| compound | symmetry | system | measured | method | remark | result |
|---|---|---|---|---|---|---|
| ordered Al0.75Ga0.25N | P6_3mc, No. 186 | - | - | PET-MAD-S 1.6+D3(BJ) (machine-learned potential) | - | volume 10.6 Å³ per atom |
| Pd4ZnAl | Pmn2_1, No. 31 | - | - | PET-MAD-S 1.6 (machine-learned potential) | without LO-TO splitting | top optical phonon 301 cm⁻¹ |
| ordered In0.75Ga0.25Se | Cm, No. 8 | free-standing 2D crystal, 2 layers | - | PBEsol+D3 | doubtful | ionization potential 5.72 eV |
| diaspore (HAlO2) | - | - | formation enthalpy = -1000.6 kJ/mol, or -2.5926 eV/atom (diaspore, 298 K, calorimetry) | MACE-MPA-0 (machine-learned potential) | - | energy of formation -2.46 eV per atom |
| ordered Ba0.5Sr0.5NbO3 | P4/mmm, No. 123 | neutral native strontium interstitial (Sr_i), 30-atom cell, from the pure elements | - | DFT-r2SCAN | doubtful: it includes the strain energy of another functional's geometry | defect formation energy 7.12 eV |
| Li3Ag | Fm-3m, No. 225 | neutral missing silver atom (v_Ag), 32-atom cell, Ag-rich | - | DFT-PBEsol | - | defect formation energy 0.82 eV |
| CdAs (010) surface | Pbca, No. 61 | 3.9 Å film | - | DFT-PBEsol | - | ionization potential 4.62 eV |
| ordered LiTa0.5Nb0.5O3 | R3, No. 146 | - | - | DFT-PBE | - | theoretical band gap 4.14 eV |